Relaxed structures from a DFT study of interstitial O near the interface of SiO2 on 4H-SiC(1-100)

They can include metastable forms and reference structures, such as a clean host or a free molecule. Learned potentials proposed many of the starting structures, and made any amorphous part.

A periodic cell (C80H4O70Si112, charge -1, net moment 1 μB), relaxed in HSE06:
266
Lattice="12.3112 0 0 0 10.0772 0 -0.1149 0.7693 25.09" pbc="T T T"
C 4.575 7.18 0.11
Si 7.615 5.149 0.186
Si 4.511 5.266 0.163
C 7.751 7.058 0.179
C 1.474 7.175 0.233
H 3.025 10.027 0.18
Si 1.463 5.284 0.322
Si 10.736 5.13 0.371
C 10.732 7.021 0.375
C 6.057 4.553 1.03
Si 6.131 7.754 1.002
Si 6.085 2.67 1.136
Si 3.014 2.774 1.132
C 9.137 4.521 1.135
Si 3.042 7.751 1.123
Si 12.283 2.638 1.179
Si 9.174 2.677 1.24
C 12.29 4.525 1.187
C 3.022 4.668 1.182
Si 9.2 7.733 1.208
Si 12.27 7.75 1.196
C 3.032 9.62 1.2
C 6.152 9.636 1.154
C 9.184 9.631 1.196
C 12.223 9.629 1.211
Si 4.583 0.187 2.027
C 1.52 2.079 2.042
C 4.54 2.087 2.006
Si 1.491 0.183 2.056
Si 7.651 0.16 2.098
Si 10.711 0.171 2.122
C 7.618 2.053 2.062
C 10.732 2.068 2.087
Si 6.086 5.197 2.846
C 6.082 7.093 2.751
Si 3.03 5.245 2.949
Si 9.162 5.195 2.926
C 3.035 7.13 2.906
C 12.277 7.099 2.945
Si 12.27 5.202 2.962
C 9.178 7.085 2.952
Si 7.564 7.703 3.719
Si 1.504 2.705 3.828
Si 4.563 2.697 3.802
Si 7.64 2.672 3.82
Si 10.73 2.704 3.848
C 7.615 4.543 3.765
C 1.503 4.596 3.848
C 4.571 4.589 3.799
C 10.716 4.592 3.825
Si 1.506 7.742 3.832
Si 4.587 7.735 3.764
C 1.497 9.631 3.829
C 4.588 9.625 3.805
Si 10.74 7.719 3.873
C 7.653 9.593 3.853
C 10.73 9.613 3.876
Si 3.045 0.176 4.707
Si 6.12 0.167 4.712
Si 12.284 0.188 4.741
C 3.038 2.075 4.706
C 6.101 2.059 4.693
C 9.189 2.076 4.716
C 12.275 2.087 4.72
Si 9.195 0.169 4.761
C 7.322 6.985 5.414
Si 7.563 5.141 5.545
O 8.639 7.433 5.535
Si 1.506 5.239 5.624
Si 4.568 5.215 5.582
Si 10.752 5.262 5.606
C 1.569 7.126 5.612
C 4.567 7.11 5.559
C 10.964 7.117 5.621
Si -0.025 2.726 6.495
Si 3.043 2.704 6.479
Si 6.108 2.676 6.467
Si 9.209 2.726 6.49
C 6.071 4.541 6.473
C 3.046 4.591 6.5
C 9.174 4.644 6.458
C 12.277 4.604 6.507
Si 3.074 7.742 6.483
Si 0.068 7.777 6.538
Si 6.054 7.754 6.482
C 3.067 9.631 6.487
C 6.145 9.633 6.49
C 0.018 9.665 6.512
C 9.27 9.75 6.553
Si 9.656 7.933 6.699
C 4.581 2.064 7.338
C 1.508 2.093 7.37
C 7.661 2.095 7.357
C 10.768 2.136 7.409
Si 1.535 10.282 7.383
Si 4.601 10.256 7.364
Si 7.697 10.277 7.374
Si 10.804 10.303 7.427
Si 6.126 5.224 8.225
C 6.158 7.119 8.246
Si -0.033 5.243 8.287
Si 3.063 5.23 8.283
Si 9.214 5.258 8.251
C 0.016 7.128 8.316
C 3.086 7.124 8.277
C 9.249 7.133 8.325
Si 1.502 2.712 9.133
Si 4.603 2.71 9.081
Si 7.672 2.724 9.116
C 7.663 4.61 9.089
Si 4.641 7.737 9.149
Si 7.7 7.765 9.139
C 4.614 9.62 9.132
C 7.7 9.65 9.149
Si 10.767 2.744 9.187
C 1.504 4.598 9.158
C 4.616 4.599 9.169
C 10.736 4.631 9.212
Si 1.546 7.755 9.171
Si 10.78 7.789 9.184
C 1.525 9.645 9.17
C 10.79 9.678 9.209
C 3.067 2.055 9.918
C 6.121 2.08 9.957
C 9.207 2.103 10.017
Si 3.081 10.237 10.016
Si 6.148 10.276 9.991
Si 9.24 10.298 10.049
C 0.004 2.121 10.115
Si 0 10.296 10.102
Si 7.663 5.254 10.831
Si 1.498 5.251 10.918
C 4.684 7.123 10.936
C 7.698 7.153 10.932
Si 4.662 5.23 10.975
Si 10.729 5.286 11.014
C 1.544 7.141 10.95
C 10.742 7.176 11.01
Si 3.051 2.712 11.607
Si 6.084 2.689 11.702
C 3.05 4.598 11.743
Si 9.223 2.706 11.782
C 6.223 4.562 11.846
C 9.132 4.586 11.778
Si 3.133 7.707 11.783
Si -0.007 7.779 11.822
Si 6.196 7.819 11.825
C 3.096 9.58 11.804
C 6.156 9.693 11.76
C 9.237 9.715 11.84
Si 0.003 2.771 11.922
C -0.033 4.667 11.928
Si 9.196 7.838 11.865
C 0.006 9.643 11.899
C 4.532 2.106 12.587
C 7.619 2.138 12.63
Si 4.614 10.294 12.647
C 1.631 2.068 12.654
C 10.749 2.106 12.709
Si 1.591 10.241 12.691
Si 7.667 10.348 12.664
Si 10.778 10.311 12.785
O 8.705 4.96 13.133
O 3.306 6.93 13.236
O -0.043 7.119 13.327
Si 3.003 5.342 13.443
Si 7.166 4.46 13.501
O 6.4 7.519 13.457
O 8.988 7.585 13.501
Si 0.1 5.521 13.609
H 10.677 2.496 13.732
O 2.139 2.539 13.937
O 7.329 2.852 13.868
Si 3.778 2.79 14.114
H 4.657 9.851 14.056
O 1.579 5.254 14.19
O 7.623 9.744 14.183
O 1.75 9.751 14.23
O 4.012 4.413 14.326
Si 7.673 8.117 14.319
O 10.832 9.855 14.367
O 6.64 5.127 14.843
O 11.408 5.104 14.808
O 4.206 2.094 15.484
O 2.806 7.763 15.738
Si 1.776 9.023 15.662
O 7.669 7.836 15.914
Si 11.197 9.429 15.885
O 0.252 8.549 15.96
O 11.035 3.106 16.45
Si 11.354 4.691 16.365
Si 6.115 5.171 16.362
O 5.086 6.422 16.457
O 9.973 8.685 16.603
O 11.516 0.628 16.804
Si 3.997 7.54 16.823
O 2.3 10.107 16.761
Si 4.212 2.846 16.913
O 5.493 3.801 16.956
O 2.965 3.854 17.11
O 0.463 4.931 17.144
O 10.143 5.451 17.098
O 4.641 9.033 17.092
O 7.437 5.275 17.235
Si 8.519 8.359 17.225
Si 11.701 2.045 17.469
O 0.938 2.428 17.72
Si 3.611 10.157 17.719
Si 1.54 3.926 17.844
O 4.204 1.576 17.926
Si 8.803 5.536 17.998
O 7.788 9.64 17.955
O 3.252 7.12 18.204
O 8.682 7.144 18.324
O 11.031 2.154 18.926
O 8.873 4.367 19.138
O 3.214 9.606 19.192
O 1.812 4.329 19.381
Si 3.341 8.024 19.547
Si 8.011 10.206 19.493
O 9.58 9.799 19.635
O 7.875 1.789 19.769
O 4.821 7.76 20.123
Si 8.541 3.254 20.303
O 11.704 8.181 20.333
Si 11.265 2.173 20.527
O 2.086 7.628 20.455
O 7.001 9.317 20.455
Si 10.671 9.381 20.747
Si 1.197 4.347 20.874
O 11.523 0.658 21.041
O 0.174 3.104 21.009
O 0.397 5.755 21.04
O 9.886 2.798 21.084
Si 0.615 7.362 21.059
Si 6.1 8.069 21.057
O 6.927 6.684 21.244
O 7.763 4.186 21.415
O 9.692 8.955 21.947
O 2.413 4.137 21.951
Si 7.791 5.646 22.159
O 9.236 6.414 22.335
O 5.455 8.357 22.499
O 0.614 7.907 22.563
Si 9.378 7.871 23.07
O 2.906 8.995 23.101
Si 2.718 4.496 23.503
Si 4.442 8.933 23.596
O 4.07 5.401 23.746
O 7.312 5.456 23.704
Si 1.386 8.795 23.651
O 0.739 10.301 23.698
O 4.958 10.488 23.732
O 7.638 0.883 23.876
O 10.478 0.855 23.911
O 1.436 5.411 23.912
O 7.998 8.211 23.894
H 10.676 5.488 24.048
O 10.642 8.094 24.058
Si 11.962 1.029 24.592
Si 6.159 1.104 24.562
Si 9.057 1.188 24.628
O 2.836 3.252 24.573
O 5.943 2.71 24.744
O -0.111 2.645 24.786
O 9.071 2.808 24.828

A periodic cell (C80H4O70Si112, charge -2), relaxed in HSE06:
266
Lattice="12.3112 0 0 0 10.0772 0 -0.1149 0.7693 25.09" pbc="T T T"
C 4.608 7.195 0.148
Si 7.63 5.168 0.196
Si 4.532 5.281 0.182
C 7.77 7.073 0.193
C 1.496 7.188 0.241
H 3.025 10.029 0.164
Si 1.482 5.298 0.327
Si 10.754 5.147 0.365
C 10.751 7.038 0.36
C 6.078 4.575 1.045
Si 6.102 2.688 1.141
Si 3.031 2.788 1.133
C 9.158 4.54 1.127
Si 3.062 7.766 1.142
Si 6.168 7.77 1.056
Si 9.191 2.694 1.232
Si 12.3 2.651 1.17
C -0.005 4.539 1.18
C 3.038 4.682 1.185
Si 9.225 7.756 1.198
Si 12.284 7.762 1.194
C 3.044 9.634 1.188
C 12.244 9.641 1.192
C 6.172 9.653 1.157
C 9.201 9.652 1.18
Si 4.591 0.203 2.02
C 1.534 2.09 2.034
C 4.554 2.104 1.999
Si 1.506 0.195 2.051
Si 7.67 0.182 2.1
Si 10.733 0.186 2.1
C 7.638 2.076 2.053
C 10.75 2.083 2.071
C 6.147 7.116 2.83
Si 6.116 5.218 2.878
Si 9.183 5.213 2.922
C 3.058 7.143 2.917
C 9.221 7.108 2.928
C 12.291 7.106 2.942
Si 12.286 5.208 2.961
Si 3.051 5.258 2.958
Si 1.517 2.71 3.826
Si 4.578 2.719 3.801
Si 7.655 2.702 3.817
Si 10.742 2.713 3.84
C 1.516 4.6 3.842
C 4.588 4.607 3.801
C 7.647 4.57 3.775
C 10.733 4.597 3.815
Si 1.517 7.75 3.833
Si 7.668 7.721 3.796
Si 4.614 7.752 3.801
C 1.504 9.639 3.82
C 4.588 9.643 3.78
C 7.673 9.622 3.845
C 10.751 9.622 3.835
Si 10.745 7.731 3.857
Si 3.054 0.184 4.703
Si 6.107 0.204 4.693
Si 9.226 0.2 4.723
Si 12.282 0.184 4.728
C 3.049 2.084 4.699
C 6.115 2.093 4.669
C 9.202 2.093 4.697
C 12.284 2.086 4.71
C 7.667 7.035 5.482
Si 1.508 5.238 5.622
Si 4.601 5.246 5.59
Si 7.659 5.2 5.567
Si 10.728 5.244 5.606
C 1.513 7.127 5.608
C 4.612 7.131 5.574
C 10.735 7.124 5.615
C 6.032 9.717 6.418
C 9.319 9.722 6.449
Si 3.045 2.715 6.475
Si 6.134 2.687 6.463
Si 9.201 2.69 6.496
Si 12.277 2.717 6.489
C 3.053 4.603 6.491
C 6.119 4.572 6.459
C 9.207 4.578 6.477
C 12.271 4.604 6.494
Si 3.076 7.741 6.478
Si 12.266 7.742 6.5
Si 6.22 7.783 6.521
Si 9.124 7.785 6.538
C -0.012 9.632 6.498
C 3.033 9.632 6.479
C 4.576 2.091 7.332
C 7.665 2.063 7.349
Si 4.57 10.277 7.343
C 1.498 2.081 7.355
C 10.766 2.104 7.404
O 7.669 8.401 7.363
Si 7.676 10.172 7.369
Si 1.509 10.259 7.371
Si 10.775 10.287 7.387
Si 6.106 5.195 8.239
Si 3.055 5.222 8.281
Si 9.224 5.204 8.268
Si 12.261 5.227 8.282
C 6.054 7.028 8.29
C 9.3 7.041 8.318
C -0.024 7.117 8.29
C 3.048 7.115 8.271
Si 7.676 7.786 9.045
Si 1.488 2.691 9.125
Si 4.583 2.698 9.082
Si 7.666 2.691 9.105
C 1.489 4.582 9.149
C 7.657 4.577 9.095
Si 1.514 7.739 9.144
Si 4.608 7.714 9.147
C 4.599 9.612 9.121
Si 10.764 2.711 9.19
C 4.589 4.567 9.177
C 10.746 4.583 9.221
Si 10.745 7.734 9.19
C 1.503 9.625 9.157
C 10.76 9.637 9.178
C 7.688 9.716 9.262
C 3.046 2.032 9.914
C 6.097 2.079 9.959
C 9.212 2.093 10.024
Si 3.065 10.215 10.002
Si 6.129 10.278 10.013
C -0.005 2.086 10.113
Si -0.023 10.261 10.08
Si 9.223 10.293 10.067
Si 7.652 5.254 10.823
Si 1.481 5.233 10.908
C 1.518 7.124 10.932
C 4.654 7.111 10.947
C 7.682 7.141 10.923
Si 4.647 5.218 10.97
Si 10.715 5.258 11.011
C 10.722 7.15 11.011
Si 3.034 2.693 11.6
Si 6.069 2.682 11.695
C 3.03 4.581 11.741
Si 9.21 2.695 11.781
C 6.207 4.553 11.848
C 9.117 4.571 11.78
Si 3.108 7.69 11.776
Si -0.028 7.757 11.812
Si 6.186 7.801 11.813
C 3.071 9.563 11.798
C 6.124 9.679 11.783
Si -0.011 2.748 11.916
C -0.045 4.645 11.927
Si 9.164 7.818 11.855
C -0.017 9.623 11.891
C 9.234 9.7 11.859
C 4.515 2.092 12.585
C 7.604 2.126 12.627
C 1.615 2.049 12.652
C 10.737 2.091 12.713
Si 1.569 10.223 12.676
Si 4.586 10.276 12.653
Si 7.648 10.335 12.663
Si 10.763 10.295 12.789
O 8.697 4.948 13.138
O 3.254 6.918 13.239
O -0.051 7.099 13.322
Si 2.977 5.326 13.436
Si 7.154 4.452 13.49
O 6.383 7.509 13.462
O 8.976 7.575 13.506
Si 0.086 5.501 13.601
H 10.673 2.486 13.734
O 2.122 2.516 13.939
O 7.316 2.844 13.867
Si 3.76 2.778 14.104
H 4.596 9.847 14.068
O 1.558 5.226 14.197
O 1.721 9.731 14.223
O 7.611 9.736 14.19
O 3.99 4.402 14.326
Si 7.658 8.107 14.312
O 10.84 9.855 14.382
O 6.637 5.115 14.844
O 11.393 5.095 14.809
O 4.189 2.093 15.483
O 2.797 7.757 15.747
Si 1.766 9.015 15.655
O 7.661 7.832 15.917
Si 11.195 9.425 15.894
O 0.247 8.541 15.982
Si 11.343 4.685 16.362
Si 6.11 5.166 16.355
O 11.031 3.099 16.456
O 5.083 6.42 16.457
O 9.969 8.685 16.616
O 2.295 10.107 16.748
O 11.513 0.619 16.829
Si 3.996 7.539 16.821
Si 4.2 2.849 16.905
O 5.483 3.8 16.958
O 2.957 3.86 17.116
O 10.132 5.443 17.099
O 4.637 9.034 17.089
O 0.449 4.928 17.151
O 7.423 5.27 17.246
Si 8.51 8.357 17.221
Si 11.7 2.042 17.476
O 0.937 2.427 17.728
Si 3.604 10.16 17.707
Si 1.533 3.929 17.847
O 4.193 1.58 17.922
Si 8.793 5.535 17.998
O 7.785 9.639 17.964
O 3.266 7.12 18.212
O 8.674 7.143 18.325
O 11.035 2.169 18.935
O 8.869 4.37 19.143
O 3.207 9.612 19.182
O 1.806 4.336 19.384
Si 3.345 8.034 19.547
Si 8.015 10.208 19.497
O 9.587 9.808 19.634
O 7.88 1.793 19.777
O 4.821 7.783 20.138
Si 8.543 3.261 20.311
O 11.708 8.192 20.349
Si 11.271 2.187 20.536
O 2.089 7.636 20.451
O 7.008 9.323 20.465
Si 10.674 9.394 20.753
Si 1.204 4.36 20.883
O 11.527 0.669 21.044
O 0.181 3.116 21.022
O 0.401 5.767 21.048
O 9.89 2.81 21.091
Si 0.624 7.373 21.07
Si 6.104 8.078 21.071
O 6.926 6.686 21.241
O 7.767 4.195 21.423
O 9.685 8.972 21.945
O 2.428 4.161 21.953
Si 7.795 5.658 22.166
O 9.237 6.432 22.329
O 5.474 8.355 22.519
O 0.641 7.919 22.57
Si 9.38 7.888 23.073
O 2.937 8.992 23.121
Si 2.738 4.521 23.508
Si 4.473 8.94 23.627
O 7.32 5.476 23.71
Si 1.412 8.806 23.663
O 0.763 10.312 23.684
O 4.983 10.498 23.733
O 4.089 5.428 23.753
O 7.656 0.905 23.866
O 10.498 0.874 23.898
O 1.455 5.436 23.91
O 8.005 8.228 23.9
H 10.695 5.506 24.041
O 10.657 8.108 24.041
Si 11.985 1.042 24.58
Si 6.181 1.118 24.568
Si 9.076 1.209 24.619
O 2.853 3.272 24.568
O 5.96 2.725 24.744
O -0.089 2.659 24.773
O 9.092 2.83 24.815

A periodic cell (C80H4O70Si112, charge -2), relaxed in HSE06:
266
Lattice="12.3112 0 0 0 10.0772 0 -0.1149 0.7693 25.09" pbc="T T T"
Si 7.631 5.163 0.205
Si 4.534 5.28 0.183
C 7.77 7.068 0.203
C 1.496 7.19 0.243
C 4.609 7.194 0.152
H 3.043 10.039 0.181
Si 1.483 5.301 0.324
Si 10.754 5.144 0.369
C 10.751 7.035 0.371
C 6.078 4.568 1.048
Si 6.104 2.679 1.143
Si 3.031 2.783 1.129
C 9.159 4.532 1.131
Si 3.063 7.771 1.143
Si 6.168 7.771 1.063
C 6.158 9.652 1.128
Si 12.303 2.648 1.166
Si 9.19 2.685 1.236
C -0.001 4.539 1.177
C 3.037 4.681 1.182
Si 9.224 7.757 1.208
Si 12.285 7.768 1.195
C 3.051 9.636 1.202
C 12.239 9.644 1.198
C 9.215 9.65 1.152
Si 4.604 0.199 2.047
C 1.535 2.089 2.033
C 4.548 2.102 1.992
Si 1.506 0.194 2.055
Si 7.67 0.16 2.055
Si 10.722 0.184 2.122
C 7.638 2.071 2.059
C 10.758 2.083 2.065
C 6.14 7.094 2.842
Si 6.107 5.21 2.878
Si 9.193 5.205 2.922
C 3.056 7.147 2.918
C 9.227 7.085 2.94
C 12.296 7.112 2.943
Si 12.294 5.218 2.953
Si 3.046 5.266 2.951
C 7.674 9.518 3.699
Si 1.519 2.705 3.824
Si 4.553 2.73 3.786
Si 7.656 2.698 3.838
Si 10.773 2.727 3.824
C 1.517 4.599 3.84
C 4.571 4.612 3.793
C 7.648 4.596 3.794
C 10.753 4.606 3.806
Si 7.669 7.708 3.786
Si 10.747 7.749 3.843
Si 1.518 7.758 3.826
Si 4.615 7.77 3.788
C 1.505 9.642 3.828
C 4.618 9.647 3.815
C 10.724 9.627 3.866
Si 3.072 0.182 4.696
Si 12.266 0.182 4.72
C -0.016 2.084 4.71
C 3.042 2.082 4.698
C 6.054 2.132 4.652
C 9.27 2.137 4.679
Si 6.238 0.198 4.77
Si 9.098 0.197 4.793
O 7.664 0.698 5.596
Si 1.509 5.224 5.616
Si 4.587 5.22 5.577
Si 7.661 5.226 5.586
Si 10.743 5.22 5.591
C 1.514 7.117 5.607
C 4.587 7.102 5.564
C 7.67 7.115 5.59
C 10.762 7.096 5.604
Si 3.049 2.695 6.47
Si 6.135 2.697 6.453
Si 9.204 2.701 6.487
Si 12.275 2.697 6.484
C 3.052 4.588 6.495
C 6.116 4.594 6.468
C 9.212 4.599 6.486
C 12.273 4.589 6.498
Si -0.03 7.744 6.494
Si 3.063 7.743 6.473
Si 6.113 7.721 6.484
Si 9.23 7.725 6.501
C -0.009 9.629 6.501
C 3.027 9.629 6.481
C 6.009 9.532 6.555
C 9.332 9.541 6.578
Si 7.671 10.283 7.243
C 4.585 2.064 7.331
C 1.499 2.076 7.36
C 7.667 2.139 7.432
C 10.758 2.076 7.403
Si 4.562 10.232 7.37
Si 10.778 10.241 7.411
Si 1.508 10.258 7.368
Si 6.127 5.218 8.237
Si 3.058 5.22 8.275
Si 9.206 5.224 8.265
Si 12.259 5.223 8.275
C -0.037 7.117 8.289
C 3.063 7.115 8.27
C 6.144 7.095 8.262
C 9.213 7.102 8.286
Si 1.488 2.693 9.121
Si 4.597 2.695 9.072
C 1.489 4.586 9.148
C 7.657 4.61 9.122
Si 1.514 7.743 9.145
Si 4.627 7.733 9.139
Si 7.676 7.766 9.14
C 7.683 9.639 9.13
Si 7.666 2.732 9.151
Si 10.751 2.705 9.18
C 4.606 4.586 9.171
C 10.73 4.599 9.216
Si 10.727 7.75 9.18
C 1.502 9.628 9.162
C 4.582 9.614 9.151
C 10.773 9.637 9.205
C 3.051 2.043 9.914
C 6.106 2.071 9.97
C 9.202 2.083 10.037
Si 3.057 10.223 10.015
Si 6.144 10.261 9.972
Si 9.204 10.273 10.026
C -0.01 2.095 10.113
Si -0.019 10.268 10.091
Si 7.65 5.251 10.847
Si 1.481 5.234 10.906
C 1.518 7.124 10.931
C 4.665 7.112 10.935
C 7.681 7.144 10.944
Si 4.649 5.219 10.97
Si 10.713 5.257 11.012
C 10.712 7.15 10.998
Si 3.034 2.697 11.6
Si 6.067 2.675 11.705
C 3.031 4.585 11.739
Si 9.212 2.688 11.792
C 9.118 4.568 11.79
Si 3.11 7.694 11.769
Si -0.031 7.761 11.804
Si 6.177 7.812 11.824
C 3.07 9.566 11.807
C 6.138 9.684 11.76
C 9.223 9.701 11.839
Si -0.013 2.75 11.915
C -0.046 4.647 11.925
C 6.206 4.551 11.857
Si 9.173 7.827 11.866
C -0.014 9.624 11.898
C 4.512 2.095 12.59
C 7.603 2.126 12.637
Si 4.594 10.281 12.641
C 1.614 2.053 12.652
C 10.74 2.09 12.719
Si 1.57 10.225 12.689
Si 7.649 10.336 12.659
Si 10.76 10.295 12.782
O 8.695 4.942 13.149
O 3.271 6.921 13.229
O 12.242 7.101 13.312
Si 2.981 5.331 13.434
Si 7.151 4.444 13.503
O 6.383 7.512 13.463
O 8.974 7.574 13.507
Si 0.082 5.505 13.599
H 10.681 2.477 13.744
O 2.117 2.526 13.938
O 7.314 2.837 13.879
Si 3.756 2.781 14.109
H 4.631 9.841 14.053
O 1.559 5.244 14.189
O 1.724 9.743 14.236
O 7.611 9.736 14.184
O 3.988 4.405 14.325
Si 7.658 8.11 14.318
O 10.822 9.842 14.371
O 6.629 5.116 14.848
O 11.394 5.097 14.808
O 4.184 2.094 15.487
O 2.795 7.759 15.746
Si 1.763 9.016 15.664
O 7.66 7.836 15.92
Si 11.188 9.425 15.887
O 0.24 8.541 15.974
Si 11.342 4.689 16.364
Si 6.106 5.167 16.363
O 11.025 3.104 16.456
O 5.08 6.422 16.461
O 9.965 8.687 16.615
O 11.511 0.627 16.806
Si 3.992 7.541 16.826
O 2.288 10.102 16.763
Si 4.196 2.849 16.911
O 5.481 3.8 16.96
O 2.955 3.862 17.115
O 0.449 4.932 17.147
O 10.131 5.449 17.099
O 4.633 9.036 17.089
O 7.425 5.271 17.243
Si 8.509 8.359 17.229
Si 11.698 2.043 17.472
O 0.935 2.43 17.718
Si 3.601 10.158 17.717
Si 1.53 3.932 17.848
O 4.189 1.58 17.926
Si 8.793 5.534 18.002
O 7.783 9.64 17.967
O 3.26 7.123 18.213
O 8.672 7.142 18.326
O 11.037 2.159 18.932
O 8.868 4.365 19.141
O 3.212 9.61 19.192
O 1.802 4.337 19.383
Si 8.012 10.205 19.506
Si 3.343 8.029 19.556
O 9.584 9.802 19.638
O 7.878 1.791 19.782
O 4.822 7.773 20.137
Si 8.543 3.259 20.316
O 11.703 8.185 20.351
Si 11.274 2.18 20.535
O 2.083 7.632 20.453
O 7.003 9.318 20.467
Si 10.67 9.388 20.76
Si 1.203 4.359 20.885
O 11.529 0.662 21.04
O 0.183 3.111 21.015
O 0.398 5.764 21.049
O 9.893 2.807 21.087
Si 0.619 7.371 21.077
Si 6.103 8.068 21.076
O 6.929 6.679 21.239
O 7.772 4.194 21.426
O 2.429 4.162 21.95
O 9.681 8.972 21.951
Si 7.797 5.657 22.174
O 9.237 6.435 22.335
O 5.47 8.337 22.522
O 0.636 7.922 22.573
Si 9.376 7.889 23.083
O 2.937 8.982 23.12
Si 2.739 4.524 23.508
Si 4.474 8.939 23.627
O 7.322 5.474 23.715
Si 1.413 8.807 23.668
O 0.768 10.313 23.689
O 4.983 10.499 23.698
O 4.092 5.427 23.753
O 7.657 0.911 23.854
O 10.509 0.889 23.875
O 1.458 5.442 23.904
O 7.999 8.224 23.908
H 10.691 5.507 24.043
O 10.651 8.114 24.052
Si 6.175 1.119 24.55
Si 11.986 1.045 24.582
Si 9.085 1.21 24.603
O 2.848 3.273 24.562
O 5.959 2.725 24.74
O -0.077 2.661 24.768
O 9.094 2.83 24.814
